First-principles data

Formula  Space group  Theory  Atomic volume [Å³ per atom]
LaYPbBi  Cmcm  r2SCAN meta-GGA  33.1